Simulation summary

LDA run on Np in P4/nmm finished: near-Fermi-level density of states (DOS, window half-width ≈ 0.2 eV) = 2.162 states/eV per atom